First-principles data

pyrrole adsorbed on amorphous SiO2 with 4.1 OH per nm² (coverage 0.69 per nm², intact) was studied in r2SCAN+rVV10 (remark: one small patch, and a learned potential made the glass; the surface is metastable, as it has a lower form), where its Bader net charge on the adsorbed molecule or its fragments equals 0.08 e and its change in vacuum level on adsorption equals 0.16 eV.
Within PBEsol ΔSCF on r2SCAN+rVV10 geometries, a C atom (in C3H5O2; bonded to 3 H and C) of reacted EtCOOH (split into C3H5O2 (on Hf) and H (on O)) on hydroxylated m-HfO2(-111) slab with 2.3 singly coordinated and 2.3 bridge-bonded OH groups per nm² of surface (surface coverage 0.76 nm⁻²) (remark: not checked against measurements; other products may be lower) is found to have a core-level C 1s binding-energy shift (relative to C bonded to 3 H and C in gaseous EtCOOH) of -0.69 eV.
One H2O molecule in phosphorus-doped oxide (PSG) with 1 P per 8 Si (Si32P4O74 cell) (saddle point at the diffusion bottleneck in one simulation cell, ring of 7 Si + 2 P + 9 O, center 2.13 Å from the nearest unperturbed host atom, closest contact d(H–O) = 1.72 Å) was studied in r2SCAN+rVV10 (remark: the glass is a bond-switching model), where its 7th highest harmonic frequency of the guest (host atoms fixed) equals 240 cm^-1 and its 8th highest harmonic frequency of the guest (host atoms fixed) equals 220 cm^-1.
Within ωB97M-V//ωB97X-D3(BJ), gaseous RuCl(CO) (name: carbonylchlororuthenium) (remark: a ground state's spin is unsure) is found to have a multiplicity of the most stable spin state of 4.
an isolated pair of neutral Sb and I atoms (lowest electronic state found) was studied in scalar-relativistic r2SCAN, where its excitation energy from the lowest to the next electron configuration found at 0.9 Å equals 0.30 eV, its excitation energy from the lowest to the next electron configuration found at 1 Å equals 0.95 eV and its excitation energy from the lowest to the next electron configuration found at 1.1 Å equals 0.98 eV.
Within PBEsol ΔSCF on r2SCAN+rVV10 geometries, an O atom (bonded to H, and to Si of the surface) of intact adsorbed OH on clean NiSi(010) slab (Miller indices referred to the Pnma cell with b shortest) (surface coverage 0.89 nm⁻²) (remark: its lab check passed, but had no case like this; the thin slab distorts; the surface is metastable, as it has a lower form) is found to have an O 1s core-level binding energy (CLBE, Fermi-level reference, aligned to one measured peak) of 531.50 eV.
Within HSE06 on r2SCAN geometries, a Ga atom (bonded to 4 O; 2.05 Å from the defect) at an O vacancy (charge 0; the missing O was bonded to 2 Ga and 1 Zn; nearest metals Ga at 2.1 Å, Ga at 2.4 Å, Zn at 2.6 Å, In at 3.6 Å and In at 3.6 Å) in low-density non-crystalline InGaZnO4 (mass density 4.75 g/cm³) (remark: such values missed their lab check; a learned potential made the glass) is found to have a nuclear quadrupole coupling constant C_Q of ⁷¹Ga of -17.4 MHz.
The reaction Be (adatom) + Al (top layer) → Be (top layer) + Al (adatom) (incorporation of an adatom) on clean (10-10)-oriented AlN surface (1.23 nm² surface cell) was studied in rev-vdW-DF2//r2SCAN+rVV10 (remark: not checked against measurements), where its ΔE_inc (negative if favourable) equals -0.76 eV.